{"formula": "(111) slab in vacuum with 5 cation layers cleaved from bulk cubic ZrO2 (space group P-43m)", "case": "at -3% biaxial strain, bare, held to its symmetry", "xc": "one-shot HSE06 on r²SCAN+rVV10 orbitals and geometries", "remark": "not checked against measurements; keeps its phase only while its symmetry is held", "surface energy σ (mean of both faces, relative to the equally strained crystal) [J m⁻²]": 0.83, "energy with respect to strain-free monoclinic bulk (P21/c) [meV per cation]": 388.3}
{"formula": "substrate-free HfO2 film 3 cation layers thick, cut parallel to the (010) plane of the monoclinic P21/c crystal", "case": "bare", "xc": "r²SCAN+rVV10", "remark": "not checked against measurements; it may have no barrier to the lower form; only metastable", "surface energy σ (mean of both faces) [J m⁻²]": 2.53, "total energy relative to the bulk m-phase (P21/c) [meV per cation]": 1386.8, "energy relative to the most stable structure found for this film [meV per cation]": 244, "absolute difference in E_vac between the top and bottom surfaces [eV]": 0.00}